DFT results

Formula & Space group & Case & Functional & Remark & Result \\
\hline
Rb$_4$HgNi$_3$F$_{12}$ & R$\bar{3}$m & - & DFT-r2SCAN & - & magnetic moment per atom 0.3 Bohr magnetons per atom \\
VNbCN & P3m1 & - & PET-OMat-S (machine-learned potential) & - & formation energy from the elements -0.7 eV/atom \\
TiNiGe$_2$ & Pmn2$_1$ & -2.25% axial strain along [100] at fixed cross-section & DFT-PBE & - & DOS within ~0.2 eV of E$_F$ 0.471 states/eV per atom; strain energy per atom 5.442 meV atom⁻¹; uniaxial stress (tension positive) -5.283 GPa \\
BiScO$_3$ (bismuth scandate) & R3c & pressure: 5 GPa & DFT-PBEsol & - & ε$_s$ 41 \\
ordered W$_{0.5}$Mo$_{0.5}$N & Pmma & (010) plane strained biaxially by +2.4% & DFT-PBE & doubtful & strain energy per atom 25.81 meV atom⁻¹ \\
Co$_4$B$_3$ & C2/c & ε$_{biax}$ = +3% in the (100) plane, all other strains zero & DFT-PBE & - & calculated energy gap 0.0 eV \\
ScInO$_3$ & P6$_3$/mmc & - & DFT-r2SCAN & - & ε$_s$ 15 \\
ordered Cs$_{0.5}$Na$_{1.5}$S & C2/m & - & DFT-PBEsol & doubtful & directional harmonic mean hole mass ⟨1/m$_h$*⟩⁻¹ 3.697 m₀ \\
TiNbAl2 & Pmmm & - & DFT-PBEsol & - & crystallographic density D$_x$ 5.040 g cm⁻³; avg. NN distance r$_{NN}$ 2.790 Å; cell parameter a 2.817 Å; cell length b 4.064 Å; lattice constant c 5.605 Å; Nb-site bond length averaged over the 12 nearest neighbours 2.835 Å \\
ZnHgSeTe & Pmm2 & +1% biaxial strain in the (100) plane, other dimensions held & Stillinger-Weber (force field) & without LO-TO splitting & maximum zone-center phonon frequency (no LO-TO splitting) 298 cm^-1 \\
Mn$_2$Ni$_4$ZnGe & C2/m & under uniaxial strain of +2.4% in the [001] direction & MACE-MPA-0 (machine-learned potential) & - & cell volume per atom 12 Å³/atom \\
YScSi$_2$O$_7$ & C2/c & C2 ordering, 33% unlike pairs & MACE-MPA-0 (machine-learned potential) & - & bulk modulus K 146 GPa \\